[the study of adsorption in the RPA (on RPBE's orbitals and structures)] Pd3Pt4Zn in #12, (100) surface: ΔE_RPA(top − best non-top site) for CO = 0.22 eV
[the study of adsorption in the RPA (on RPBE's orbitals and structures)] Ca2CuAg in #38, (001) surface: ΔE_RPA(top − best non-top site) for CO = 0.15 eV
[the study of adsorption in the RPA (on RPBE's orbitals and structures)] Ti4CN3 in #166, (0001) surface: ΔE_RPA(top − best non-top site) for CO = 0.70 eV
[the study of adsorption in the RPA (on RPBE's orbitals and structures)] ZrTiAs in #139, (001) surface: ΔE_RPA(top − best non-top site) for CO = 0.27 eV
[the study of adsorption in the RPA (on RPBE's orbitals and structures)] CsCl-type MgRh in Pm-3m, (110) surface: ΔE_RPA(top − best non-top site) for CO = -0.10 eV
[the study of adsorption in the RPA (on RPBE's orbitals and structures)] fcc ruthenium, (100) surface, sites: 2: ΔE_RPA(top − best non-top site) for CO = -0.10 eV
[the study of adsorption in the RPA (on RPBE's orbitals and structures)] Mo4GaAlC2 in #187, (0001) surface: ΔE_RPA(top − best non-top site) for CO = -0.05 eV
[the study of adsorption in the RPA (on RPBE's orbitals and structures)] Tm2Ni2In in #65, (010) surface: ΔE_RPA(top − best non-top site) for CO = 0.42 eV
[the study of adsorption in the RPA (on RPBE's orbitals and structures)] D022 tantalum trialuminide, (001) surface, sites: 2: ΔE_RPA(top − best non-top site) for CO = -0.15 eV